First-principles data

V2Sn (101) in I4/mmm, No. 139, 15.2 Å thick by MS0 (remark: doubtful: it includes the strain energy of another functional's geometry) → surface energy σ 2.07 J m-2
TiMoC (11-20) in R3m, No. 160, 6.0 Å thick by DFT-r2SCAN → surface energy σ 3.20 J m-2
Ti4MnCo5 (110) in P4/mmm, No. 123, 6.2 Å thick by DFT-PBEsol → surface energy σ 2.19 J m-2
TiVMo2N4 (11-20) in P3m1, No. 156, 5.6 Å thick by HSEsol+SOC (remark: doubtful: it includes the strain energy of another functional's geometry) → surface energy σ 2.71 J m-2